Calculated properties

- V₄MnRu [#123]: DFT-r2SCAN color coordinate L* 81, colour parameter a* 0.00, CIELAB b* 1, C* (CIELAB color) 1